First-principles data

Hf2SeS5 in Pm by HSE06+D3 => V/N 20.2 Å^3/atom
tetragonal AlAu$_2$Ir$_2$Mn$_6$ in I4/mmm by r²SCAN => site magnetic moment (max.) 3.86 μB, magnetisation μ$_{0M}$ 0.00 T, magnitude of the spin polarisation P at the Fermi energy 0.0 %, E(lowest non-FM order) − E(FM) -331 meV per magnetic atom
orthorhombic Co$_4$MnTh in Cmmm by r²SCAN => V/N 15.0 Å^3/atom
Ra2LuNbO6 in Fm-3m, no. 225 by G0W0 from r2SCAN, before the exciton => calculated fundamental gap from G0W0 without electron–hole interaction 4.83 eV
rhombohedral Ca$_2$Ba$_2$P$_2$Te in R$\bar{3}$m by r2SCAN+rVV10 => V/N 34.0 Å^3/atom
monoclinic Bi$_2$B$_4$O$_9$ in C2 by r2SCAN+rVV10 => V/N 11.2 Å^3/atom
orthorhombic VNaTeO$_6$ in Ima2 by r²SCAN => V/N 13.9 Å^3/atom
orthorhombic Pt$_3$Ta in Pmmn by PBE => magnetization M 0.00 μ_B/atom
ThRu2B2 in Fddd by r²SCAN => magnetization M 0.00 μ_B/atom
Cu2WO4 in Fmm2 by r²SCAN => r2SCAN electronic dielectric constant 6.96
Ni3ZnB in Pm-3m by r²SCAN => B$_0$ 186 GPa
rhombohedral KCl$_2$ in R$\bar{3}$m by HSE06 => calculated band gap 4.00 eV
monoclinic ZrSc$_2$As$_2$Se$_2$ in P2/c by r2SCAN+rVV10 => volumetric mass density 5.08 g/cc, E$_{compound}$ − E$_{competing}$ phases 79 meV per atom, cohesive energy E$_c$ 5.28 eV per atom, density of states at the Fermi energy 0.06 per eV per atom
rhombohedral Hf$_3$As$_2$Te$_2$ in R$\bar{3}$m by r2SCAN+rVV10 => V/N 24.0 Å^3/atom
trigonal InMgKAs$_2$ in P3m1 by HSEsol => calculated minimum vertical gap between the valence and conduction bands 0.62 eV, volumetric mass density 4.07 g/cc, E$_{compound}$ − E$_{competing}$ phases -21 meV per atom
CaMg3Mn4O12 in Im-3 by r2SCAN+U => calculated band gap 1.78 eV